Computed values

When Pb2HgSn3Se6 [C2/m] (-3% uniaxial strain along [010]) is calculated with HSE06, the volume is 27.8 Å³ per atom.
When Se1 Te2 [P1] (-0.5% biaxial strain in the (001) plane) is calculated with HSE06+D3, the longest distance from Se to its first shell of neighbours is 2.595 Å and the strain normal to the (001) plane is -0.085 %.
When Co4 Rh1 [R-3m] is calculated with r2SCAN, the volume is 11.6 Å³ per atom.
When Cs2RbRhCl6 [Fm-3m] is calculated with HSE06, the calculated smallest direct gap is 3.511 eV.
When Mg2CdHg4Se7 [R3m] is calculated with HSE12s, the calculated band gap is 0.68 eV.
When I6 Pb1 Tl1 Y1 [P312] is calculated with r2SCAN, the calculated smallest direct gap is 3.552 eV.
We ran EAM (force field) on Co9 Cu2 Pd1 [Immm] and found that its transverse speed of sound in a polycrystal is 2.478 km/s and its elastic Debye temperature is 366.0 K.
When Lu1 O4 Sb1 [I4_1/a] (on the lattice of LaSbO4) is calculated with HSE06, the lowest optical phonon at the zone centre (negative if imaginary) is 54.00 cm⁻¹.
We ran SevenNet-0 (machine-learned potential) on Ag1 Cu1 F6 [R-3] (+2.4% biaxial strain in the (11-20) plane) and found that its lowest optical phonon at the zone centre (negative if imaginary) is 35.57 cm⁻¹.
When ordered AlAs0.25Sb0.75 [R3m] is calculated with HSE06, the energy of formation is -0.34 eV per atom.
We ran rVV10+SOC on tantalum disulfide [R-3m] and found that its density of states within about 0.2 eV of the Fermi level is 0.568 states/eV per atom.
When B1 C1 K1 [P6_3/mmc] is calculated with LDA (remark: doubtful: it includes the strain energy of another functional's geometry), the energy of formation is 0.13 eV per atom.